Computed values

formula; symmetry; theory; mean density of states in a window of roughly ±0.2 eV centred on EF [states/eV per atom]; spin polarisation near the Fermi level [%]; maximum site-projected spin moment [Bohr magnetons]
AsCrPt5; P4/mmm; OFR2; 0.790; 73.15; 3.129